DFT results

r²SCAN run on NaCuPO4 in P2_1/c, no. 14 finished: electron effective mass m* = 12.00 m₀